Task: estimate the r2SCAN result for BeCu2F4 (I-42m) (remark: doubtful).
Answer: hole eff. mass (directional harmonic avg.) 4.671 m0

Q: What does PET-OMAD-S (machine-learned potential) give for SnGe$_{12}$Si (R3m, no. 160) (under 2 GPa)?
A: The atomic volume is 23 Å3/atom.

Q: What does HSE06 give for MnAgIn$_{2}$Te$_{4}$ (I$\bar{4}$2m, no. 121) ((001)-plane biaxial strain: -3%)?
A: The computed band gap is 0.0 eV.

Q: What does PBEsol give for BaPbZr$_{2}$O$_{6}$ (Amm2, no. 38) (at the lattice parameters of BaPbTi$_{2}$O$_{6}$)?
A: The computed minimum direct band gap is 3.115 eV.

Task: estimate the HSE06 result for Li$_{2}$SnP$_{2}$ (P$\bar{3}$m1, no. 164).
Answer: computed band gap 0.3 eV

Task: estimate the PBEsol result for Rh$_{2}$Pt$_{7}$ (P$\bar{3}$1m, no. 162).
Answer: electronic density of states near the Fermi level (within about 0.2 eV) 1.839 states/eV per atom, polycrystalline shear modulus in the Voigt-Reuss-Hill approximation 89.94 GPa, isotropic Young's modulus in the Voigt–Reuss–Hill (VRH) scheme 244.5 GPa, c$_{11}$ 413.1 GPa, c$_{12}$ 237.2 GPa and c$_{13}$ 219.8 GPa

Q: What does r2SCAN give for MnAgTl2Te4 (I-42m)?
A: The bulk elastic modulus is 33 GPa.

Task: estimate the OFR2 result for MnFe$_{2}$Ni (P4/mmm, no. 123) ((001)-plane biaxial strain: +0.8%) (remark: doubtful).
Answer: magnetic moment 0.8 μB/atom

Q: What does PBEsol+DMFT give for V9Se8 (P1)?
A: The largest long-lived d-shell local moment in the paramagnetic state is 0.549 μ_B, the largest equal-time local magnetic moment of any d shell is 2.000 μ_B and the ratio of the quasiparticle effective mass to the band mass is 1.483.

Q: What does HSE06 give for Sn$_{3}$SiC$_{2}$ (P1, no. 1) (under 5 GPa)?
A: The computed band gap is 0.0 eV.

Task: estimate the r²SCAN+rVV10 result for PdSiSe$_{3}$ (C2/m, no. 12) (uniaxial ε_[100] = +2%, ε$_{⊥}$ = 0).
Answer: hole eff. mass (directional harmonic avg.) 1.171 m0

Task: estimate the r2SCAN result for Ca2WSeO8 (P2/c) (+2.25% uniaxial strain along [100]).
Answer: computed band gap 4.4 eV